Computed values

Formula  Case  Method  Remark  Result
cyclo[C(C(CH)(CH3))CHCHC(CH3)(O)CHCH]_ad + O_ad → cyclo[C(C(CH)(CH3))CCHC(CH3)(O)CHCH]_ad + OH_ad on the (10-11) surface of Ru  -  optB88-vdW//rev-vdW-DF2  not checked against measurements  reaction energy E_rxn, non-interacting separate adsorbates 0.10 eV
elementary step SiH3F* → SiH2F* + H* on the Si-terminated (011) surface of IrSi (axes b < a < c)  -  r2SCAN+rVV10//rev-vdW-DF2  not checked against measurements  reaction energy E_rxn, non-interacting separate adsorbates -2.00 eV
Mo(110) with a terrace F density of 3.6 per nm²  etch step *MoOF + *F → MoOF2(g) (the Mo is an adatom, and takes F from the terrace), lateral cell area of 1.12 nm²  RPBE//r2SCAN+rVV10  not checked against measurements; the open-shell product is less sure  overall reaction energy to the desorbed products 3.40 eV; energy change on desorption of the gaseous product 2.67 eV; desorption energy of the gaseous product relative to its most stable adsorbed state found 2.89 eV
CH3N(CH2)CH2CH2N(CH3)CH3(a) → CH3N(CH)CH2CH2N(CH3)CH3(a) + H(a) on CoAl(110)-Al/Co  -  optB88-vdW//rev-vdW-DF2  not checked against measurements  reaction energy E_rxn, non-interacting separate adsorbates -0.42 eV
surface step BHOC(CF3)(CHC(CF3)(O))* → BOC(CF3)(CHC(CF3)(O))* + H* on the Rh(111) surface  -  RPBE//rev-vdW-DF2  not checked against measurements  reaction energy E_rxn, non-interacting separate adsorbates -0.08 eV
amorphous Si3N4 with 4.3 NH2 and 4.3 NH per nm²  reaction N-H* + Hf(NMe2)4 → N-Hf(NMe2)3* + HNMe2 (first ligand exchange), 1.16 nm² slab cell  rev-vdW-DF2//r2SCAN+rVV10  not checked against measurements; its edge-sharing tetrahedra may be unusually reactive; one patch of a glass that a learned potential made  energy of reaction between isolated reactants and isolated products -0.62 eV; E(adsorbed products) − E(separated reactants), before desorption -1.15 eV; ΔE_des of the gaseous product 0.54 eV
the reaction CH3C(CH)NC(CH3)N* → CH3C(CH)N* + CH3CN* on Al/Ni-terminated NiAl(110)  -  rev-vdW-DF2  not checked against measurements  reaction energy E_rxn, non-interacting separate adsorbates 0.34 eV
the reaction TiCp(NH)Cl2* → TiCpCl2* + NH* on N/Ti-terminated TiN(100)  -  optB88-vdW//rev-vdW-DF2  this method puts whole depositions too far uphill  reaction energy E_rxn, non-interacting separate adsorbates 0.60 eV